DFT results

crystal  case  functional  remark  intensity-weighted band center in the harmonic approximation [cm⁻¹]
α-cristobalite SiO₂(101) with a single-silanol density of 4.9 nm⁻²  band of the Hf-O stretch of O bonded to C and Hf (mixed with the O-C stretch of CH3 bonded to O; 2 modes per cell) at the reacting site before the step O-Hf(OMe)3* + H2S → O-Hf(OMe)2(SH)* + MeOH (earlier: Hf(OMe)4 monomer binds at O-H and loses OMe as MeOH), cell area 1.6 nm²  rev-vdW-DF2  such values missed their lab check in r2SCAN+rVV10; less sure, as it couples to atoms that were held  477